Calculated properties

At the LDA level, orthorhombic GeS in Pnma (-1% biaxial strain in the (100) plane) shows an effective mass of electrons of 0.24 m_e.

At the GGA-PBE level, Zn2SnGeO6 in R3 shows an effective mass of electrons of 0.18 m_e.

At the LDA level, chalcopyrite BeSiN2 in I-42d (+1.6% uniaxial strain along [001]) shows an effective mass of electrons of 0.38 m_e.

According to GGA-PBE, NaH6TeO6F in R3 (-2.4% uniaxial strain along [0001]) has an effective mass of electrons of 0.74 m_e.

At the GFN1-xTB (tight binding) level, SnSi13 in R3 shows an effective mass of electrons of 0.40 m_e.

At the PBE+D3(BJ) level, ordered W0.25Mo0.75S2 in Imm2 (+2% biaxial strain in the (010) plane, other dimensions held) shows an effective mass of electrons of 0.64 m_e.

At the LDA level, a sheet of GaTe (remark: doubtful: the result may have an error that comes from the set-up or the analysis) shows an effective mass of electrons of 0.27 m_e.

At the AM05 level, GaVC2 in R3m shows an effective mass of electrons of 0.56 m_e.

According to GGA-PBEsol, YLaO3 in P3m1 (+1.5% uniaxial strain along [0001], other dimensions held) has an effective mass of electrons of 0.98 m_e.

At the GGA-PBEsol level, NbLaCa2O6 in Fm-3m shows an effective mass of electrons of 0.57 m_e.

According to r²SCAN, YAlO3 in R32 (-1.2% uniaxial strain along [1-100]) has an effective mass of electrons of 0.56 m_e.

According to r²SCAN, 27R-SiC in R3m (+1% biaxial strain in the (0001) plane) has an effective mass of electrons of 0.39 m_e. As measured, unstrained SiC (phase not stated) has an electron mass of 0.6 m_e (mean value).